Sr3NbAl2O9 [P-3m1], neutral Sr-on-Al antisite, 45-atom cell, from the pure elements by r2SCAN-L (remark: doubtful: it includes the strain energy of another functional's geometry) → E_form 7.77 eV
SnHfNb2S8 [P2/m], neutral missing sulfur atom (VS) (next to 1 Nb and 2 Sn), 24-atom host supercell by HSE03 → N(E) within ~0.4 eV of EF 0.310 states/eV per atom